r²SCAN run on ZnInGaO4 (R3m, #160), cobalt-on-gallium substitution (CoGa) (remark: this charge state isn't settled) finished: Bader charge on Co for defect charge state q = 0 = 1.55 e
RPBE-D3//r2SCAN+rVV10 run on adsorbed H2O2 on a dried amorphous SiO2 surface having strained, exposed Si atoms and 1.4 free OH groups per nm², coverage 0.69 per nm², intact (remark: the same calculation in r2SCAN+rVV10 missed its lab check; one small patch, and a learned potential made the glass; the surface is metastable, as it has a lower form) finished: adsorption energy, defined as E(adsorbate/surface) − E(surface) − E(free adsorbate) = -0.70 eV